DFT results

crystal	symmetry	functional	result	experiment
BaYAuSe2S	Cmcm	r²SCAN+rVV10	Au–S nearest-neighbor distance 2.55 Å; Au–Se nearest-neighbor distance 2.59 Å; Y–S nearest-neighbor distance 2.80 Å; Ba–S nearest-neighbor distance 3.14 Å	-
W2MnB2	P4/mbm	DFT (r2SCAN)	ε″ (interband, 3 eV) 16; ε″ (interband, 5 eV) 13	-
Y6PtP2Se3	C2/m	DFT (r2SCAN)	g(E_F) 0.47 per eV per atom	-
Rb3Ce2YTe6	C2/m	r²SCAN+rVV10	density-of-states mass of conduction electrons 21 m0; effective DOS N_c (T = 300 K) 2.4e+21 cm⁻³; separation between the lowest conduction band and the next one of the same spin 0.00 eV; m_h* (DOS) 29 m0; effective DOS N_v (T = 300 K) 3.9e+21 cm⁻³; splitting between the top valence band and the next same-spin band 0.76 eV	-
PbPt(SO4)2	C2/m	DFT (r2SCAN)	electron effective mass along b 0.78 m0; conduction-band effective mass along c 5.0 m0	-
C3H10Mn2N2Se2	Cmc21	r²SCAN+rVV10	pressure coefficient of the band gap dE_g/dP -68.2 meV/GPa; calculated slope of E_g versus the natural logarithm of volume 1.63 eV; calculated change in the smallest direct energy gap per unit volumetric strain 1.53 eV; slope of ln(magnetic moment) vs. ln(volume) 0.10; bulk modulus 23.9 GPa	-
Ag5F	Cmmm	DFT (r2SCAN)	volume per atom 16.2 Å³ per atom	-
O	Fmmm	r²SCAN+rVV10 shifted to the HSE06 gap	real part of the refractive index for E ∥ a at 589 nm 1.46; index of refraction along b at a wavelength of 589 nm 1.57; index of refraction along c at a wavelength of 589 nm 1.70	O2 (solid): refractive index = 1.25 (4 K)
SrCa7Mn7CrO21	P1	r²SCAN+U	Cr–O nearest-neighbor distance 1.73 Å; Mn–O nearest-neighbor distance 1.90 Å; Ca–O nearest-neighbor distance 2.28 Å; Sr–O nearest-neighbor distance 2.49 Å	-
La2Pt4GaSn3	P-4m2	DFT (r2SCAN)	unscreened Drude plasma energy 4.17 eV; unscreened plasma energy (minimum over polarisation directions) 2.33 eV; energy of the lowest-lying plasmon 12.96 eV; localized surface plasmon resonance quality factor −ε_1/ε_2 at 633 nm 0.18; percentage of solar radiation absorbed by an opaque slab 42 %; VLT (10 nm film) 35 %	-
Ba2GeF8	C2/m	r²SCAN shifted to the HSE06 gap	n(589 nm) at 8° from the a axis 1.50; index of refraction along b at a wavelength of 589 nm 1.51; n(589 nm) nearly ⊥ ab 1.52	-
Zr3InN	C2/m	DFT (r2SCAN)	real part of the relative permittivity at 633 nm 4.0; imaginary part of the relative permittivity at 633 nm 23	-